DFT results

orthorhombic Pt3Sc2Si2 in Pbam, orthorhombic
functional: r2SCAN
field gradient's asymmetry (Si): 0.45

monoclinic V3Ga2MgO8 in C2/m, monoclinic
functional: r2SCAN+U
field gradient's asymmetry (Mg): 0.07
field gradient Vzz (Ga): -0.79 ×10²¹ V/m²

orthorhombic HgRhLa in Cmcm, orthorhombic
functional: r2SCAN
field gradient's asymmetry (La): 0.66
highest NQR line (La): 4.00 MHz

orthorhombic CuPt2Pd in Imma, orthorhombic
functional: r2SCAN
field gradient's asymmetry (Pd): 0.81

orthorhombic PtRhRuW in Pmmm, orthorhombic
functional: r2SCAN
field gradient's asymmetry (Rh): 0.20
field gradient Vzz (Pt): 3.98 ×10²¹ V/m²
field gradient's asymmetry (Pt): 0.46

La3IrIn5 in P-62m
functional: r2SCAN
field gradient's asymmetry (La): 0.01
field gradient Vzz (Ir): -5.85 ×10²¹ V/m²
field gradient's asymmetry (Ir): 0.00

Ti2NiPt2CuAl2 in P-4m2
functional: r2SCAN
field gradient's asymmetry (Al): 0.01

LaIr2Al10 in Cmcm
functional: r2SCAN
field gradient's asymmetry (La): 0.23
field gradient Vzz (Ir): 5.19 ×10²¹ V/m²
field gradient's asymmetry (Ir): 0.50

orthorhombic SnLa4P2 in Cmcm, orthorhombic
functional: r2SCAN+rVV10
field gradient's asymmetry (P): 0.10

triclinic Ir3WV in P-1, triclinic
functional: r2SCAN
field gradient's asymmetry (W): 0.61

rhombohedral IrCu2K2O6 in R-3m, rhombohedral
functional: r2SCAN+U
field gradient's asymmetry (K): 0.00
quadrupole coupling size (K): 0.060 MHz
highest NQR line (K): 0.030 MHz

monoclinic Au6AgHf in C2/m, monoclinic
functional: r2SCAN
field gradient's asymmetry (Hf): 0.68

CoPt4Cu2 in Cmmm
functional: r2SCAN
field gradient's asymmetry (Co): 0.39

hexagonal Sn3PdIr2La3 in P-62m, hexagonal
functional: r2SCAN
field gradient's asymmetry (La): 0.18
field gradient Vzz (Ir): 42.0 ×10²¹ V/m²
field gradient's asymmetry (Ir): 0.00

monoclinic Au8Ag2Rh in C2/m, monoclinic
functional: r2SCAN
field gradient's asymmetry (Ag): 0.18

RbGdHgS3 in Cmcm
functional: r2SCAN+rVV10
field gradient's asymmetry (Rb): 0.14

MgNi14Ir in Amm2
functional: r2SCAN
field gradient's asymmetry (Mg): 0.00
field gradient Vzz (Ir): 4.01 ×10²¹ V/m²
field gradient's asymmetry (Ir): 0.82

monoclinic Au4Ca3Si2 in C2/m, monoclinic
functional: r2SCAN
field gradient's asymmetry (Si): 0.12

AgCoIrO6 in P-31c
functional: r2SCAN+U
field gradient's asymmetry (Ag): 0.22
field gradient Vzz (Co): 0.71 ×10²¹ V/m²
field gradient's asymmetry (Co): 0.60

monoclinic Cu2Pt3Pd2 in C2/m, monoclinic
functional: r2SCAN
field gradient's asymmetry (Pd): 0.18

Pt2RhSi in C2/m
functional: r2SCAN
field gradient's asymmetry (Rh): 0.04

orthorhombic Ir2RhCa2 in Immm, orthorhombic
functional: r2SCAN
field gradient's asymmetry (Rh): 0.13

triclinic Sn2AuAg2 in P-1, triclinic
functional: r2SCAN
field gradient's asymmetry (Ag): 0.13
field gradient Vzz (Au): 12.4 ×10²¹ V/m²
field gradient's asymmetry (Au): 0.73
quadrupole coupling size (Au): 164 MHz
highest NQR line (Au): 89.0 MHz

monoclinic OsAlCa2O6 in P21/c, monoclinic
functional: r2SCAN
field gradient's asymmetry (Al): 0.10